the electron-induced dipolar dissociation of gaseous PCl2 into Cl⁻ and PCl⁺ was studied in CCSD(T)//ωB97X-D3(BJ) (remark: not checked against measurements), where its thermochemical threshold E_th(0 K) equals 8.88 eV. the gas-phase dissociative electron attachment e⁻ + BMe3(PH3) → BMe2(PH3)⁻ + CH3 was studied in B2GP-PLYP-D3(BJ)//ωB97X-D3(BJ) (remark: not checked against measurements), where its thermochemical threshold E_th(0 K) equals 3.20 eV.